Simulation summary

When HfTiSn2C4 (P3m1) (-1% biaxial strain in the (11-20) plane) is calculated with r2SCAN, the energy relative to the unstrained cell is 2.627 meV/atom and the mean in-plane stress, positive in tension is -2.736 GPa.
We ran PBEsol on Cd2HgSe3 (Cc) (-1.5% biaxial strain in the (001) plane) and found that its energy relative to the unstrained cell is 3.267 meV/atom and its mean in-plane stress, positive in tension is -1.253 GPa.